crystal & space group & functional & remark & formation energy per atom [eV per atom] \\
\hline
La₈Si₇Ge & Cm & r2SCAN meta-GGA & - & -0.81 \\
Zn₆AgZr₂ & P6/mmm & DFT (PBEsol) & - & -0.21 \\
Ag₃Au₂ & Fdd2 & DFT-LDA & doubtful: it includes the strain energy of another functional's geometry & 0.02 \\
PdCoTiZr & P4mm & MS-PBEl & doubtful: it includes the strain energy of another functional's geometry & -0.50 \\